Simulation summary

When LiNbO3-type magnesium metasilicate (+2.4% biaxial strain in the (0001) plane, other dimensions held) is calculated with WC, the electron effective mass is 0.40 electron masses. We ran PBE+D3(BJ) on FeZnAsCl in Cm, no. 8 (-2.4% biaxial strain in the (001) plane) and found that its largest spin moment on one atom is 3.076 μB, its energy relative to the unstrained cell is 4.906 meV/atom and its mean in-plane stress, positive in tension is -1.519 GPa.